We ran r²SCAN+rVV10 on hydroxylated rutile SnO2(110), with 4.7 terminal OH and 4.7 bridging OH per nm², after replacing 7.0 OH per nm² by F (A = 1.29 nm² per surface cell) (remark: from a provisional projection; sensitive to the slab's thickness) and found that its mean F-Sn ICOHP (added F bonded to 1 Sn) is -5.77 eV and its mean F-Sn bond order ICOBI (added F bonded to 1 Sn) is 0.56.